First-principles data

We ran r2SCAN meta-GGA on Ir_{Zr} in m-ZrO2 (remark: this charge state isn't settled) and found that its Bader charge of the Ir atom (defect charge +1) is 2.07 e.
We ran r²SCAN+rVV10 on the added Ir atom (originally bonded to 3 Ir) carrying 2 Cl and 2 PMe3 on Ir(111) with an adatom (1.59 nm² cell) (remark: a state may be metastable) and found that its Bader charge of the Ir atom is 0.24 e, its total Bader charge of the ligands is -0.10 e, its outward displacement of the Ir atom is 0.54 Å, its length of the Ir atom's shortest bond to the surface is 2.75 Å and its number of the Ir atom's remaining bonds to the surface is 2.
When Ir_{Si} in 4H-SiC (Wyckoff 2b site, 4-fold coordinated by C, mean neighbour distance 1.89 Å) is calculated with r2SCAN meta-GGA, the Bader charge of the Ir atom (defect charge +1) is 0.65 e, the Bader charge of the Ir atom (defect charge 0) is 0.54 e, the Bader charge of the Ir atom (defect charge -1) is 0.40 e and the Bader charge of the Ir atom (defect charge -2) is 0.26 e.
When Ir_{Ti} in rutile TiO2 is calculated with r2SCAN meta-GGA (remark: this charge state isn't settled), the Bader charge of the Ir atom (defect charge +3) is 2.46 e.